{"formula": "LaMg2In", "sg": "P4/mmm", "xc": "DFT-r2SCAN", "unscreened plasma energy of the conduction electrons [eV]": 3.84, "smallest principal Drude plasma energy ħω_p [eV]": 3.54, "lowest volume plasmon energy E_p [eV]": 11.40, "localized surface plasmon resonance quality factor −ε_1/ε_2 at 633 nm": 0.45, "solar absorptance α_s (opaque) [%]": 39, "visible transmittance T_vis at a film thickness of 10 nm [%]": 27}
{"formula": "Ga15Zn", "sg": "P-6m2", "xc": "DFT-r2SCAN", "unscreened plasma energy of the conduction electrons [eV]": 8.64, "smallest principal Drude plasma energy ħω_p [eV]": 8.20, "lowest volume plasmon energy E_p [eV]": 13.51, "localized surface plasmon resonance quality factor −ε_1/ε_2 at 633 nm": 1.7, "solar absorptance α_s (opaque) [%]": 10, "visible transmittance T_vis at a film thickness of 10 nm [%]": 9}
{"formula": "SrBa2Si6", "sg": "P6/mmm", "xc": "DFT-r2SCAN", "unscreened plasma energy of the conduction electrons [eV]": 5.09, "smallest principal Drude plasma energy ħω_p [eV]": 2.88, "lowest volume plasmon energy E_p [eV]": 2.38, "transparency window width above the plasmon energy [eV]": 0.00, "localized surface plasmon resonance quality factor −ε_1/ε_2 at 633 nm": 1.1, "solar absorptance α_s (opaque) [%]": 41}
{"formula": "Ga2Pd3Sc2", "sg": "C2/m", "xc": "DFT-r2SCAN", "unscreened plasma energy of the conduction electrons [eV]": 4.02, "smallest principal Drude plasma energy ħω_p [eV]": 3.67, "lowest volume plasmon energy E_p [eV]": 12.78, "localized surface plasmon resonance quality factor −ε_1/ε_2 at 633 nm": 0.34, "solar absorptance α_s (opaque) [%]": 41, "visible transmittance T_vis at a film thickness of 10 nm [%]": 34}
{"formula": "NiTiP", "sg": "P21/m", "xc": "DFT-r2SCAN", "unscreened plasma energy of the conduction electrons [eV]": 1.74, "smallest principal Drude plasma energy ħω_p [eV]": 1.61, "lowest volume plasmon energy E_p [eV]": 20.87, "solar absorptance α_s (opaque) [%]": 48, "visible transmittance T_vis at a film thickness of 10 nm [%]": 21, "hyperbolic window width [eV]": 0.00}
{"formula": "Au4CuPd", "sg": "C2/m", "xc": "DFT-r2SCAN", "unscreened plasma energy of the conduction electrons [eV]": 7.27, "smallest principal Drude plasma energy ħω_p [eV]": 6.80, "localized surface plasmon resonance quality factor −ε_1/ε_2 at 633 nm": 0.84, "solar absorptance α_s (opaque) [%]": 28, "visible transmittance T_vis at a film thickness of 10 nm [%]": 35, "hyperbolic window width [eV]": 0.00}
{"formula": "AuPt3La2Si4", "sg": "P-4m2", "xc": "DFT-r2SCAN", "unscreened plasma energy of the conduction electrons [eV]": 4.82, "smallest principal Drude plasma energy ħω_p [eV]": 3.44, "lowest volume plasmon energy E_p [eV]": 15.59, "solar absorptance α_s (opaque) [%]": 45, "visible transmittance T_vis at a film thickness of 10 nm [%]": 33, "hyperbolic window width [eV]": 0.00}
{"formula": "Zn8Ag4La", "sg": "I4/mmm", "xc": "DFT-r2SCAN", "unscreened plasma energy of the conduction electrons [eV]": 5.04, "smallest principal Drude plasma energy ħω_p [eV]": 4.69, "lowest volume plasmon energy E_p [eV]": 10.27, "localized surface plasmon resonance quality factor −ε_1/ε_2 at 633 nm": 0.83, "solar absorptance α_s (opaque) [%]": 24, "visible transmittance T_vis at a film thickness of 10 nm [%]": 28}
{"formula": "In8ZnSr2", "sg": "P4/mmm", "xc": "DFT-r2SCAN", "unscreened plasma energy of the conduction electrons [eV]": 5.42, "smallest principal Drude plasma energy ħω_p [eV]": 4.78, "lowest volume plasmon energy E_p [eV]": 11.14, "localized surface plasmon resonance quality factor −ε_1/ε_2 at 633 nm": 1.4, "solar absorptance α_s (opaque) [%]": 20, "visible transmittance T_vis at a film thickness of 10 nm [%]": 23}
{"formula": "Sn2Zn2Sc", "sg": "Cmcm", "xc": "DFT-r2SCAN", "unscreened plasma energy of the conduction electrons [eV]": 4.69, "smallest principal Drude plasma energy ħω_p [eV]": 3.60, "lowest volume plasmon energy E_p [eV]": 13.81, "localized surface plasmon resonance quality factor −ε_1/ε_2 at 633 nm": 0.07, "solar absorptance α_s (opaque) [%]": 33, "visible transmittance T_vis at a film thickness of 10 nm [%]": 13}
{"formula": "InRhTi2", "sg": "P4/mmm", "xc": "DFT-r2SCAN", "unscreened plasma energy of the conduction electrons [eV]": 3.15, "smallest principal Drude plasma energy ħω_p [eV]": 2.57, "lowest volume plasmon energy E_p [eV]": 12.50, "solar absorptance α_s (opaque) [%]": 44, "visible transmittance T_vis at a film thickness of 10 nm [%]": 21, "hyperbolic window width [eV]": 0.00}
{"formula": "AlPt2Sc", "sg": "Pmmm", "xc": "DFT-r2SCAN", "unscreened plasma energy of the conduction electrons [eV]": 5.85, "smallest principal Drude plasma energy ħω_p [eV]": 4.18, "lowest volume plasmon energy E_p [eV]": 17.11, "localized surface plasmon resonance quality factor −ε_1/ε_2 at 633 nm": 0.30, "solar absorptance α_s (opaque) [%]": 40, "visible transmittance T_vis at a film thickness of 10 nm [%]": 34}